formula & space group & case & method & remark & result \\
\hline
monoclinic hafnia & - & Sr–Cu complex (Sr_Hf–Cu_i), q = +2, S = 1/2, approximately C1 symmetry & PBEsol on HSE06 geometries & - & N↑ − N↓ summed over all Cu atoms 0.00 electrons; N↑ − N↓ summed over all Hf atoms -0.02 electrons; N↑ − N↓ summed over all O atoms 1.00 electrons; N↑ − N↓ summed over all Sr atoms 0.02 electrons \\
zinc-blende GaP & F-43m & Cu on Ga's site, charge 0, spin 1, about C3v symmetry & PBEsol on HSE06 geometries & sensitive to the k-mesh & N↑ − N↓ summed over all Cu atoms 0.30 electrons; N↑ − N↓ summed over all Ga atoms 0.25 electrons; N↑ − N↓ summed over all P atoms 1.45 electrons \\